t-Hf$_{0.5}$Zr$_{0.5}$O$_{2}$:Sr (P42/nmc) with 6.25% Sr on the cation sublattice and 3.12% charge-compensating V_O on the O sublattice, epitaxially strained to the (111) plane of the polar phase at 0% biaxial strain, in its own lowest-energy orientation, single Hf$_{15}$Zr$_{15}$Sr$_{2}$O$_{62}$ SQS / GGA-PBEsol (remark: not checked against measurements; the tetragonal cell is distorted, and is tetragonal only on average) / ⟨ε$_{∞}$⟩ 5.22
tetragonal (P42/nmc) ZrO2 with Gd on 6.25% of the cation sites and compensating vacancies on 1.56% of the O sites, clamped to the polar phase's (111) plane at +3% biaxial strain, in its own lowest orientation, one quasi-random Zr30Gd2O63 cell / r²SCAN+rVV10 (remark: not checked against measurements; the tetragonal cell is distorted, and is tetragonal only on average) / ⟨ε$_{∞}$⟩ 4.94